With LDA, we obtain for Ga$_{5}$IrZr (No. 123) (remark: doubtful: it includes the strain energy of another functional's geometry) a ΔE$_{f}$ of -0.5 eV atom⁻¹. With RS-DDH, we obtain for ZrBi$_{2}$CaO$_{6}$ (No. 146) (at 8 GPa) an onset of the high-absorption region (α ≥ 10/μm) of 4.587 eV, a R(589 nm) of 15.58 %, a refractive index at 589 nm of 2.304, a k at 589 nm of 0.000, a refractive index at 193 nm of 3.066 and a k at 193 nm of 1.258. Calculations on IrSb$_{2}$ (No. 225) with PET-MAD-S 1.6 (machine-learned potential) yield a ΔE$_{f}$ of -0.1 eV atom⁻¹. With PBEsol+DMFT, we obtain for Sn$_{3}$InNi$_{2}$ (No. 224) a largest paramagnetic-state d-shell local moment at long times of 0.027 μ_B, a largest unscreened (instantaneous) d-shell local moment of 0.945 μ_B and an effective mass enhancement of 1.117.